{"compound": "gaseous Pt(CO)3(SMe2)", "system": "name: tricarbonyl(dimethyl sulfide)platinum", "method": "ωB97X-D3(BJ)", "shortest centre–ligand Pt–C bond distance [Å]": 1.943, "maximum centre-to-ligand Pt–C distance [Å]": 1.955, "r(Pt-S) [Å]": 2.516, "smallest C–Pt–C bond angle [degrees]": 114, "widest C–Pt–C angle [degrees]": 115, "narrowest C–Pt–S angle [degrees]": 103}